Computed values

According to r2SCAN on HSE06 geometries, a complex of sulfur incorporated on the nitrogen sublattice and an aluminum vacancy defect in AlN (charge 0, spin 1, about Cs symmetry, nucleus: N with 4 Al at 1.89 to 1.90 Å, 2.9 Å from the atom with the most spin, mean of 2 alike, the higher in isotropic coupling's size of 2 such) has a ¹⁴N quadrupole coupling constant e²qQ/h of 0.13 MHz and a Voronoi spin population of the atom of 0.042 electrons.

At the HISS level, vanadium incorporated on the hafnium sublattice in zircon-type HfSiO4 (spin magnetic moments of 2 and 3 μB in charge states -1 and -2, respectively) shows a mass-weighted structural difference ΔQ = (Σ m_i ΔR_i²)^½ between charge states -1 and -2 of 2.38 amu^½ Å and a largest atomic displacement between the -1 and -2 charge states of 0.27 Å.

At the PBEsol on HSE06 geometries level, a complex of lithium incorporated on the magnesium sublattice and sodium incorporated on the magnesium sublattice in MgO (charge -1, spin 1/2, about Cs symmetry, nucleus: Na with 6 O at 2.20 to 2.26 Å, part of the defect, 2.26 Å from the atom with the most spin) (remark: HSE06, which gave the structure, may spread the hole too far; the isotropic part lacks core polarization) shows a ²³Na isotropic hyperfine coupling constant of -5.57 MHz and a ²³Na axial hyperfine parameter b (with A∥ = a + 2b) of 1.51 MHz.

According to HISS, an O vacancy in amorphous InGaZnO4 of low density (5.53 g/cm³) (168-atom sample no. 2, Fermi level at the conduction band minimum, against ½O2) (remark: a learned potential made the glass; not checked against measurements) has a ΔE_f of the most stable configuration among the sites, q = +2 of 3.35 eV and a ΔE_f of the most stable configuration among the sites, q = 0 of 2.98 eV.

According to DD-PBE0 on HSE06 geometries, Sr on Hf's site next to Ta on Hf's site in HfZrO4 in Pc (polar orthorhombic phase, Hf and Zr in alternate (001) planes, charge 0, spin 1/2, about C1 symmetry, nucleus: Sr with 8 O at 2.32 to 3.05 Å, part of the defect, 2.33 Å from the atom with the most spin) (remark: this charge is never the stable one) has a Voronoi spin population of the atom of 0.021 electrons.

At the harmonic transition-state theory on r2SCAN+rVV10//rev-vdW-DF2 level, the reaction Hf(cyclo[CCHCHCHCH])Cp(NH)* → HfCp(NH)* + cyclo[CCHCHCHCH]* on Hf/N-terminated HfN(100) (remark: the same calculation in rev-vdW-DF2 missed its lab check on barriers) shows a lg(k_fwd/s⁻¹) at 200 °C of -0.7, a lg(k_fwd/s⁻¹) at 300 °C of 1.6, a lg(k_fwd/s⁻¹) at 400 °C of 3.2 and a log10(k_rev/s⁻¹) at 300 °C, per site at unit coverages of 8.8.

According to hybrid DFT (HSE06), O interstitial defect in the vicinity of the orthorhombic Hf0.5Zr0.5O2(100)/a-SiO2 interface (0.5 Å into amorphous SiO2 from interface 2, bonded to 1 O + 1 Zr at charge 0 and to 1 Hf + 1 Si + 1 Zr at charge -2) (remark: one site in one model; shallow levels aren't counted) has a most stable charge state for E_F at the valence band maximum of orthorhombic Hf0.5Zr0.5O2 of 0.00 e and a lowest-formation-energy charge state at the CBM of orthorhombic Hf0.5Zr0.5O2 of -2 e.

According to rev-vdW-DF2//r2SCAN+rVV10, the reaction AlMe3 → AlMe2* + Me* (dissociative adsorption) on uncovered Re(0001) surface (1.05 nm² surface cell) (remark: not checked against measurements) has an adsorption energy of the reactant before it reacts (negative values mean binding) of -1.73 eV, an E_rxn (product vs. separated reactants) of -2.13 eV and an E(product, best site found) − E(separated reactants) of -2.27 eV.

According to PBEsol on r2SCAN geometries, palladium diffusing interstitially in TaC in Fm-3m (remark: not checked against measurements) has a migration barrier in all three dimensions of 2.52 eV, a solution energy at the highest saddle point, relative to bulk Pd of 10.91 eV, an energy of the true interstitial relative to the lowest-energy configuration, in which it occupies a host site of 0.53 eV and an activation energy for migration as a true interstitial, with no stop on a host atom's site of 1.99 eV.

According to rev-vdW-DF2//r2SCAN+rVV10, the reaction Si* + NbF5(g) → [1 Nb in Si's place, with 1 F adsorbed]* + SiF4(g) at a top Si atom (originally bonded to 4 O) on amorphous SiO2 with 1.4 free OH groups per square nanometre (1.45 nm² surface cell) (remark: not checked against measurements; a state may be metastable; another Si also takes a fifth neighbour, which the equation doesn't show; one patch of a glass that a learned potential made; the site is in a strained three-membered ring; the surface is metastable, as it has a lower form) has a reaction energy of the conversion of -1.01 eV.

At the DFT (r2SCAN) level, a Zn atom (bonded to 4 O; 3.74 Å from the defect) at an O vacancy with one H 4.0 Å away (charge -1; as H on metal; the missing O was bonded to 2 Ga and 2 Zn; the metals nearest to the vacant site are Ga at 1.3 Å, Zn at 1.8 Å, Zn at 2.1 Å, Zn at 3.2 Å and Zn at 3.4 Å) in Ga-Zn-O in the amorphous phase (Ga:Zn at. ratio 1:1) (remark: not checked against measurements; a learned potential made the glass; metals trap two of the electrons; without the cell's charged background, about 0.2 eV higher per unit of positive charge; with the core hole its sign may differ) shows a ΔE_B(Zn 1s, initial state) with respect to the pristine-film Zn average of -0.06 eV and a defect-induced initial-state shift in the Zn 1s binding energy of the same atom of -0.03 eV.

According to DFT (r2SCAN), an In atom (bonded to 5 O; 3.85 Å from the defect) at an O vacancy holding one H (charge -1; as H on metal; the missing O was bonded to 2 In and 1 Ga; nearest metals Ga at 1.9 Å, In at 2.1 Å, In at 2.3 Å, In at 3.2 Å and Ga at 3.3 Å) in In-Ga-O in the amorphous phase (In:Ga at. ratio 2:1) (remark: such values missed their lab check, which had only other elements; a learned potential made the glass; metals trap two of the electrons, and in HSE06 such forms are almost never as stable as charge +1) has a ¹¹⁵In NMR quadrupolar coupling parameter C_Q of -343 MHz and a quadrupolar asymmetry parameter η_Q of 0.57.